Calculated properties

PBEsol+SOC + Landauer transport gives C interstitial at the asymmetric Σ27 (1 -4 1)/(-11 -4 5) grain boundary in fcc Ir (35.4° misorientation) (site ranked 2 of 148 from the most stable by a learned potential, 1.06 solute atoms per nm²) (remark: the same calculation in r2SCAN missed its lab check on pure metals' clean boundaries) a RA_doped − RA_clean of 0.029 fΩ m², an ASR (area-specific resistance) of 0.678 fΩ m², a mean electron reflection probability for incidence from the (1 -4 1) grain of 56.9 %, a mean electron reflection probability for incidence from the (-11 -4 5) grain of 56.6 % and a Landauer conductance per unit cross-sectional area of 0.8362 ×10¹⁵ S/m².
r²SCAN + Landauer transport gives N at the symmetric Σ9 (114)[1-10] tilt GB in Cu (fcc) (interstitial, 3.69 solute atoms per nm²) (remark: this method missed its lab check on pure metals' clean boundaries; a lower structure may exist; may not be converged) a RA_doped − RA_clean of 0.312 fΩ m², an ASR (area-specific resistance) of 0.430 fΩ m², a R̄ of 32.7 % and a Landauer conductance per unit cross-sectional area of 0.7620 ×10¹⁵ S/m².